FeSn(BO₃)₂ (R3̄, no. 148)
functional: DFT-r2SCAN
calculated density: 4.95 g/cc
energy above the convex hull of competing phases: 7 meV per atom
cohesive energy per atom: 5.86 eV/atom

RbTh2(AsO4)3 (C2/c)
functional: DFT-HSE06
computed minimum direct band gap: 6.19 eV

Ca3TeSe2 (P63/mmc)
functional: r2SCAN+rVV10
ΔEf: -2.17 eV/atom

rhombohedral mercury titanate (R3c, no. 161)
functional: DFT-r2SCAN
net spin moment: 0.00 Bohr magnetons per atom

MgTa₂O₄ (Pnnm, no. 58), (010) surface plane
functional: DFT-r2SCAN
surface energy γ: 1.47 J/m2

NaGa₅S₈ (P4̄, no. 81)
functional: r2SCAN+rVV10
G-modulus: 21 GPa
Young's modulus (Y): 54 GPa

ThP₂S₆ (P4₂/m, no. 84)
functional: r2SCAN+rVV10
net spin moment: 0.00 Bohr magnetons per atom

K₃Ta₄N₈ (P4̄, no. 81), (001) surface plane
functional: DFT-r2SCAN
surface energy γ: 1.33 J/m2

MnFe₂Al₂ (Cmmm, no. 65), (010) surface plane
functional: DFT-r2SCAN
surface energy γ: 1.89 J/m2

DyMnGa (P-62m)
functional: DFT-r2SCAN
remark: 4f moments left out; the magnetic order is undecided
largest local moment: 4.09 μB
saturation magnetic polarisation Js: 0.29 T
magnitude of the spin polarization at the Fermi level: 32 %
energy gain of the FM state over the most stable alternative spin configuration: -183 meV per magnetic atom

GeAs₂O₅ (Pbcn, no. 60), (001) surface plane
functional: DFT-r2SCAN
remark: may be polar
surface energy γ: 0.90 J/m2

Y₅Al₃Se₁₂ (Ia3̄d, no. 230)
functional: r2SCAN+rVV10
net spin moment: 0.00 Bohr magnetons per atom